Simulation summary

HISS gives SnAu2InBi in P3m1 a mean density of states in a window of roughly ±0.2 eV centred on E_F of 0.286 states/eV per atom.
OFR2 gives V2WRu3Si3 in Amm2 (remark: doubtful: the average over energy may be far from the value at the Fermi level itself, and can even change the other way) a mean density of states in a window of roughly ±0.2 eV centred on E_F of 0.932 states/eV per atom.
v2-sregTM gives Ta5In3 in Cmmm a mean density of states in a window of roughly ±0.2 eV centred on E_F of 0.561 states/eV per atom.
OFR2 gives Ni2CoTaO6 in R3 a mean density of states in a window of roughly ±0.2 eV centred on E_F of 0.497 states/eV per atom, an electron spin polarization in an energy window around E_F of -64.39 % and a largest atomic spin magnetic moment of 2.751 μB.
r²SCAN predicts that Nb4CdGaC2 in P-6m2 has a mean density of states in a window of roughly ±0.2 eV centred on E_F of 0.384 states/eV per atom.
mBEEF gives CaBiSeS in R3m a mean density of states in a window of roughly ±0.2 eV centred on E_F of 0.601 states/eV per atom and an average Fermi velocity of 3.793 10⁵ m/s.
HSE predicts that ZrCdMg2 in P4/mmm has a mean density of states in a window of roughly ±0.2 eV centred on E_F of 0.558 states/eV per atom, an average Fermi velocity of 5.049 10⁵ m/s, a Hill shear modulus of 26.82 GPa, a polycrystalline Young's modulus (Hill) of 70.83 GPa, an elastic stiffness constant C11 of 82.20 GPa and an elastic stiffness constant C12 of 76.08 GPa.
r2SCAN+rVV10 predicts that TiCu3 in Pm-3m has a mean density of states in a window of roughly ±0.2 eV centred on E_F of 1.178 states/eV per atom, an average Fermi velocity of 2.717 10⁵ m/s, an electron spin polarization in an energy window around E_F of 40.63 % and a largest atomic spin magnetic moment of 1.022 μB.
r²SCAN predicts that Nb4V in I4/m has a mean density of states in a window of roughly ±0.2 eV centred on E_F of 1.520 states/eV per atom.
r²SCAN predicts that NiAl3 (nickel trialuminide) in P63/mmc has a mean density of states in a window of roughly ±0.2 eV centred on E_F of 0.444 states/eV per atom.
r²SCAN gives Ge3SnC4 in Pm a mean density of states in a window of roughly ±0.2 eV centred on E_F of 0.243 states/eV per atom.
SCAN gives TiAg in P4/mmm a mean density of states in a window of roughly ±0.2 eV centred on E_F of 1.277 states/eV per atom and an average Fermi velocity of 3.868 10⁵ m/s.